Computed values

orthorhombic O4Zn2Zr in Pbam / DFT-r2SCAN / frequency of the lowest Γ-point optical mode (negative values denote imaginary frequencies): 58.84 1/cm / average ε∞: 4.375 / directionally averaged long-wavelength refractive index: 2.092
tetragonal Cd2P4SiSn in I-42m / DFT-r2SCAN / frequency of the lowest Γ-point optical mode (negative values denote imaginary frequencies): 68.33 1/cm
Rb2TiCl4Br2 in I4/m, on the lattice of Rb2ZrCl4Br2 / DFT-PBEsol / frequency of the lowest Γ-point optical mode (negative values denote imaginary frequencies): 21.90 1/cm
cubic CuGaIrPd in F-43m / DFT-HSE06 / frequency of the lowest Γ-point optical mode (negative values denote imaginary frequencies): 152.2 1/cm
rhombohedral O4Sc2Zn in R3m / DFT-r2SCAN / frequency of the lowest Γ-point optical mode (negative values denote imaginary frequencies): 96.61 1/cm / isotropic average of the lattice thermal conductivity tensor at 300 K: 7.691 W/(m K) / lattice thermal conductivity perpendicular to the c axis at 300 K: 8.478 W/(m K) / κL along the c axis at 300 K: 6.115 W/(m K) / isotropic average of the lattice thermal conductivity tensor at 300 K in the absence of isotopic disorder: 7.761 W/(m K)
orthorhombic GaLi2 in Cmcm / DFT-r2SCAN / frequency of the lowest Γ-point optical mode (negative values denote imaginary frequencies): 70.02 1/cm
trigonal NbVW in P-3m1, +1.8% shear strain between [0001] and [1-100] / DFT-r2SCAN / frequency of the lowest Γ-point optical mode (negative values denote imaginary frequencies): 134.1 1/cm
rhombohedral BaCa2O6Se in R-3 / PBE0 / frequency of the lowest Γ-point optical mode (negative values denote imaginary frequencies): 93.07 1/cm